Calculated properties

When monoclinic CuGaW₂O₈ in C2/c is calculated with HSE, the average distance between Ga and its 6 nearest neighbours is 1.990 Å.

When GaAt3 in C2/m is calculated with r²SCAN+D3(BJ), the average distance between Ga and its 6 nearest neighbours is 2.892 Å.

When Pd3Al2GaO6 in C2/m is calculated with r²SCAN, the average distance between Ga and its 6 nearest neighbours is 1.966 Å and the average distance between Al and its 6 nearest neighbours is 1.898 Å.